Computed values

We ran v2-sregTM on O4 Rb3 Rh1 [I4/mmm] (-1% uniaxial strain along [100]) and found that its magnetic moment is 0.25 μB per atom.
We ran r2SCAN+SOC on Hf2V2C3N [R-3m] and found that its density of states within about 0.2 eV of the Fermi level is 0.309 states/eV per atom.
We ran r2SCAN+rVV10 on La [I4/mmm] and found that its density of states within about 0.2 eV of the Fermi level is 1.990 states/eV per atom and its mean Fermi velocity is 3.910 10⁵ m/s.
When C10H10Cl6IN2P [C2/m] is calculated with rVV10, the electron effective mass is 0.95 electron masses.
We ran MACE-MPA-0 (machine-learned potential) on Ir1 Lu3 O6 [R-3] and found that its formation energy is -3.03 eV per atom.
We ran PBEsol on Al1 Co1 Cu2 O4 [P-3m1] and found that its volume is 9.8 Å³ per atom.
We ran LDA on MoSeTe [Cm] (-1% biaxial strain in the (100) plane) and found that its volume is 22.0 Å³ per atom.
We ran r²SCAN on Co3 Ge1 Te4 [I-42m] (no spin) and found that its lattice constant a is 5.770 Å, its lattice constant c is 11.52 Å, its density is 6.580 g/cm³ and its mean distance to the nearest neighbour is 2.468 Å.
When TiCrIr6 [P4/mmm] is calculated with PBEsol, the bulk modulus is 339 GPa.
When Co4 Cu3 Ni1 [R-3m] (+1% biaxial strain in the (10-10) plane) is calculated with PBEsol, the volume is 10.9 Å³ per atom.
When S2 Se3 Te1 W3 [Cm] (+6.75% shear strain between [100] and [010]) is calculated with GFN1-xTB (tight binding) (remark: doubtful: it relaxed to a cell whose proportions differ from the given one's by over 8%), the computed band gap is 0.59 eV.
We ran r²SCAN on VNiSi3 [Cmmm] and found that its magnetic moment is 0.37 μB per atom.
When S1 Se2 Sn4 Te1 [P4/mmm] is calculated with MACE-MPA-0 (machine-learned potential), the shear modulus (Hill average) is 16.39 GPa, the Young's modulus (Hill average) is 44.00 GPa, the elastic constant C11 is 73.11 GPa, the elastic constant C12 is 50.10 GPa, the elastic constant C13 is 16.43 GPa and the elastic constant C33 is 106.3 GPa.
When Al4 C1 O4 [Cmc21] is calculated with SCAN, the onset of strong absorption (10 per μm) is 5.653 eV, the reflectance at 589 nm is 8.373 %, the refractive index at 589 nm is 1.814, the extinction coefficient at 589 nm is 0.000, the refractive index at 193 nm is 2.275 and the extinction coefficient at 193 nm is 0.395. In the lab, Al4 C1 O4 (orthorhombic) shows a refractive index of 1.985 (at 589 nm, least principal value).
We ran r²SCAN on C3 S2 Ti6 [C2/m] and found that its lattice constant a is 5.485 Å, its lattice constant b is 9.495 Å, its lattice constant c is 5.869 Å, its density is 4.431 g/cm³, its mean distance to the nearest neighbour is 2.164 Å and its β of the conventional cell is 108.3 °.
When Co1 Cu1 La2 Mg1 [P4/mmm] (on the lattice of MgLa2CoAg) is calculated with HSE06, the computed band gap is 0.00 eV.